isolated Ga atom on a suspended pristine 1T-PtSe₂ monolayer, where it lands | r²SCAN+rVV10 | Bader charge of Ga: 0.56 e | shortest Ga-Se distance: 2.67 Å | shortest Ga-Pt distance: 3.05 Å
Zr at the coincidence interface between Cu(111) and bilayer graphene, one solute atom per 0.66 nm², matched at 12:13 surface cells, rotated by 16.1°, graphene strained by -1.5% and -1.5% | r²SCAN+rVV10 (remark: the same calculation in r2SCAN missed its lab check; an idealized interface, with no sites tried inside the graphene) | Rice-Wang change in the work of separation per solute atom (negative if embrittling) (solute on the graphene fracture surface): 4.92 eV | change in the work of separation per area (solute on the graphene fracture surface): 1.20 J/m²
gas-phase reaction Al(C2H5)2I → Al(C2H5)I + C2H5 | CCSD(T)//PBE0-D3(BJ) (remark: not checked against measurements) | reaction enthalpy at 298 K: 317.6 kJ/mol
W(CO)₄⁻ + H₂O channel of dissociative attachment to W(CO)₄(OH₂) in the gas phase | PBE0-D3(BJ)//ωB97X-D3(BJ) (remark: not checked against measurements) | thermochemical threshold energy at 0 K: -0.90 eV
gaseous Fe(C4H6)(CO), name: (butadiene)(carbonyl)iron | binary-encounter-Bethe (BEB) theory on Hartree-Fock orbitals with an ωB97M-V threshold (remark: not checked against measurements; Hartree-Fock's electronic state may differ from DFT's; spin-contaminated) | total electron-impact ionization cross section at 50 eV: 13.1 Å² | total electron-impact ionization cross section at 70 eV: 14.3 Å² | total electron-impact ionization cross section at 100 eV: 14.3 Å² | total electron-impact ionization cross section at 200 eV: 12.0 Å² | total electron-impact ionization cross section at 500 eV: 7.45 Å² | total electron-impact ionization cross section at 1000 eV: 4.63 Å²
180° wall between polar domains on the (11-20) plane of wurtzite ZnS, the armchair inversion boundary, at +2% biaxial strain across the polar axis | r²SCAN (remark: not checked against measurements) | wall energy: 152.2 mJ/m² | barrier for the whole wall to move one step: 117.1 mJ/m² | change in polarization across the wall: 121.1 μC/cm²
the gas-phase reaction Ta(NtBu)(NMe2)3 → Ta(NtBu)(NMe2)2 + NMe2 | PBE0-D3(BJ) | Ta-N distance to the leaving ligand in the reactant: 1.995 Å | total Wiberg-Mayer bond order to the leaving ligand: 0.92 | relaxed force constant of the bond that breaks: 334 N/m | Bader charge on the leaving ligand in the reactant: -0.55 e | electronic dissociation energy to unrelaxed fragments: 401 kJ/mol
gas-phase DEA reaction GeF₃Br + e⁻ → GeF₂Br + F⁻ | r²SCAN-D4//ωB97X-D3(BJ) (remark: not checked against measurements) | thermochemical threshold energy at 0 K: 1.78 eV
gaseous Ru(allyl)(CO)3, name: (allyl)tricarbonylruthenium | ωB97M-V without VV10//ωB97X-D3(BJ) | dipole moment: 2.06 D
c-elemental silicon, Mo_Si, in the growth that favours it most, with chemical potentials relative to the elements of -1.41 eV for Mo and 0 eV for Si | r²SCAN with HSE06 band edges (remark: not checked against measurements) | formation energy with Fermi level at valence band top (charge +2): 5.04 eV | formation energy with Fermi level at valence band top (charge 0): 4.26 eV | formation energy with Fermi level at valence band top (charge -1): 5.38 eV | formation energy with Fermi level in mid gap: 4.26 eV
reactant complex of the gas-phase ligand exchange Cu(Me-amd) + Si2H6 → CuH + CH3NC(CH3)N(CH3)SiH2SiH3, singlet; Me-amd: N,N'-dimethylacetamidinate | PBE0-D3(BJ)//ωB97X-D3(BJ) (remark: not checked against measurements) | enthalpy at 298 K relative to the separated reactants: -111.9 kJ/mol
single platinum solute atom on a substitutional site 4.4 Å below the (110) surface of tungsten | r²SCAN+rVV10 on rescaled rev-vdW-DF2 geometries (remark: the same calculation in rev-vdW-DF2 missed its lab check on pure metals) | substitution energy (Pt taken from solid Pt, W returned to solid W): 0.96 eV
amorphous TiO₂ with 4.1 OH/nm², reaction O-[C3H9Si]* + HfCl4 → O-HfCl3* + [C3H9Si]Cl at a full inhibitor layer of (dimethylamino)trimethylsilane (bound by SiMe3(NMe2) + H* → SiC3H9* + C2H7N; 3.4 per nm²), 1.46 nm² cell | HSE06-D3(BJ)//r²SCAN+rVV10 (remark: not checked against measurements; includes a rearrangement of the surface; one patch of a glass that a learned potential made) | reaction energy (from the separated reactants to the adsorbed products): -1.44 eV
bare AlN(10-10) surface, surface Al atom (bonded to 3 N, and to Cl of the adsorbate; level with the adsorbate-free surface's top heavy atom; Al-N 1.79 to 1.90 Å, Al-adsorbate Cl 2.32 Å; one of 2 alike) beside intact adsorbed TiCl4, coverage 1.08 per nm² | PBEsol ΔSCF on r²SCAN+rVV10 geometries (remark: its lab check passed, but had no case like this; partly dissociated, with a bond stretched by over 18%) | core-level Al 2p3/2 binding-energy shift (relative to the substrate's own line): 0.43 eV
isolated Kr⁰–Lu⁰ atom pair, lowest electronic state found, relative to the separate atoms | scalar-relativistic ωB97M-V (remark: not checked against measurements) | interaction energy (0.8 Å apart): 532.2 eV | interaction energy (0.9 Å apart): 333.6 eV | interaction energy (1 Å apart): 214.6 eV | interaction energy (1.1 Å apart): 141.8 eV | interaction energy (1.2 Å apart): 95.63 eV | interaction energy (1.3 Å apart): 65.40 eV
CoH(PF₃)₃ on the (0001) surface of cobalt | r²SCAN+rVV10//rev-vdW-DF2 (remark: the same calculation in rev-vdW-DF2 missed its lab check; some starts fell apart, so it may be short-lived) | formation energy (against Co(s), HF(g), PH3(g) and H2(g)): -8.37 eV
Ni(tmeda)Cl₂* + AlH₂* → Ni(tmeda)Cl* + AlH₂Cl* on the Al/Ni-terminated NiAl(110) surface, tmeda: tetramethylethylenediamine | harmonic transition-state theory on rev-vdW-DF2 (remark: this method missed its lab check on barriers; the saddle is only one stage's, and another may be higher; DFT didn't follow the whole path) | log10 of the forward rate constant in s⁻¹ (200 °C, per site at unit coverages): 10.4 | log10 of the forward rate constant in s⁻¹ (300 °C, per site at unit coverages): 10.7 | log10 of the forward rate constant in s⁻¹ (400 °C, per site at unit coverages): 11.0 | log10 of the backward rate constant in s⁻¹ (300 °C, per site at unit coverages): -1.0
CuAu-ordered GaAlAs2 in P-4m2, Pb on Ga's site, an ordered alloy | DD-RSH-CAM (remark: spin-orbit coupling matters here, and is left out; this method missed its lab check) | transition level above valence band (+1/0): 1.45 eV | transition level below conduction band (+1/0): 0.58 eV | transition level above valence band (0/-1): 1.74 eV | transition level below conduction band (0/-1): 0.29 eV
clean monoclinic HfO₂(-111), ordered monolayer of the thiol C11H24S (R-SH → RS* + H*, R = undecyl, H* on a surface anion), 4.58 molecules per nm², 2 per cell | rev-vdW-DF2 (remark: this kind of calculation missed its lab check; such changes were mostly too negative; protons moved, so the layer isn't quite the equation's product) | change in work function on coating (the step in the vacuum level, with no band bending): -0.82 eV
gas-phase DEA reaction TaHF₂ + e⁻ → TaF₂ + H⁻ | PBE0-D3(BJ)//ωB97X-D3(BJ) (remark: not checked against measurements; a ground state's spin is unsure) | thermochemical threshold energy at 0 K: 2.48 eV
hydrogenated a-SiCN containing 39 atom % H (Si₃₆N₂₂C₂₈H₅₄ supercell), one H2O molecule | r²SCAN on r²SCAN+rVV10 geometries (remark: not checked against measurements; the glass is a bond-switching model; for the intact gas, which may also react with the glass) | solution energy at the lowest site (from the free gas, negative if bound, median over 5 cells): -0.41 eV
isolated As⁰–Re⁰ atom pair, lowest electronic state found, relative to the separate atoms | scalar-relativistic PBE0 (remark: not checked against measurements; lacks spin-orbit coupling, which matters here) | interaction energy (1.6 Å apart): 9.335 eV | interaction energy (1.8 Å apart): 0.852 eV | interaction energy (2 Å apart): -2.039 eV | interaction energy (2.2 Å apart): -2.530 eV
α-cristobalite SiO2(101) with 4.9 single silanols per nm², reaction O-AlMe2* + O → O-AlMe(CH2)* + OH (hydrogen abstraction by a radical; following O-H* + AlMe3 → O-AlMe2* + CH4; the grafted Al is bonded to one O and one OH of the surface), 1.63 nm² cell | rev-vdW-DF2//r²SCAN+rVV10 (remark: not checked against measurements; its electronic state is in doubt) | reaction energy (from the separated reactants to the adsorbed products, before desorption): -0.93 eV | desorption energy of the gaseous product: 0.65 eV
MgO in Fm-3m, interstitial Cr | HSE (remark: a lower state may be missing; the guest may have taken a host atom's site; this method missed its lab check on levels) | zero phonon line (electron capture at charge +3): 3.74 eV | relaxation energy (electron capture at charge +3): 1.86 eV | mean phonon energy (electron capture at charge +3): 74 meV | lower bound on the Huang Rhys factor (electron capture at charge +3): 25.1 | classical barrier to nonradiative capture (electron capture at charge +3): 0.47 eV | emission peak if radiative (electron capture at charge +3): 1.88 eV
titanium-doped ZrO₂, antipolar orthorhombic phase (Pbca), dopant concentration 6.25% of cation sites, clamped to the polar phase's (001) plane at -1% biaxial strain, in its own lowest orientation, one quasi-random Zr30Ti2O64 cell | r²SCAN+rVV10 | volume per cation site: 33.06 Å³ | mean in-plane stress (positive if tensile): -2.5 GPa
clean Si0.75Ge0.25(001)-2×1, band of the antisymmetric deformation of GeH3 bonded to Si (2 modes per cell) at the reacting site after the step GeH4(g) → GeH3* + H* (at the two atoms of one dimer (bare Si and bare Si)), 2.4 nm² cell | GGA-PBEsol (remark: the product may have lower forms) | harmonic wavenumber (intensity-weighted mean): 841 cm-1
dissociative (e,2e) reaction of gas-phase TaBr₂ leading to neutral TaBr and the Br⁺ ion | ωB97M-V//ωB97X-D3(BJ) (remark: not checked against measurements; includes a large, rough spin-orbit shift; a ground state's spin is unsure) | thermochemical threshold energy at 0 K: 15.91 eV
dissociation of adsorbed SiClF into adsorbed SiCl and F on the Si/Ti-terminated Ti₅Si₃(0001) surface | r²SCAN+rVV10//rev-vdW-DF2 (remark: not checked against measurements; run without spin, with rev-vdW-DF2's change with spin added; the program warned about an electronic state) | reaction energy (each species adsorbed separately): -0.66 eV
cubic gold in Fm-3m, Au-site Cd at the energy barrier top for 1/6[11-2] shear on (111) | r²SCAN (remark: not checked against measurements) | segregation energy (on the site nearest the fault plane, negative if bound): -0.022 eV | change in the fault energy per 1% of sites (estimated for a dilute random solution): -0.9 mJ/m²
gas-phase dissociative ionization e⁻ + Cu(acac)(NCMe) → Cu(NCMe) + acac⁺ (rearranged) + 2 e⁻, NCMe: acetonitrile, acac: acetylacetonato | ωB97M-V//ωB97X-D3(BJ) (remark: not checked against measurements) | thermochemical threshold energy at 0 K: 12.42 eV
reaction GaH(NH₂)₂(g) + e⁻ → Ga(NH₂)₂⁻(g) + H(g) | ωB97M-V//ωB97X-D3(BJ) (remark: not checked against measurements) | thermochemical threshold energy at 0 K: 2.09 eV
the reaction NH2N* → NHN* + H* on Mo(111) | optB88-vdW//rev-vdW-DF2 (remark: the same calculation in rev-vdW-DF2 missed its lab check) | activation barrier from the adsorbed reactant: 0.83 eV